DFT results

| crystal | system | method | remark | overall activation energy with desorption included, taken as the largest climb from any state to a later one [eV] |
|---|---|---|---|---|
| silanol-terminated alpha-cristobalite SiO₂ (101) surface, 4.9 OH nm⁻², all single silanols | etch step (*O)3Si(OH) + HF(g) + H2O(g) → (*O)2SiF(OH) + *OH + H2O(g) (HF breaking the Si-O back bond, with H2O as the proton's relay), 1.63 nm² surface cell | rev-vdW-DF2//r²SCAN+rVV10 | r2SCAN+rVV10 missed its lab check on barriers; a better way to the gas may need less | 1.38 |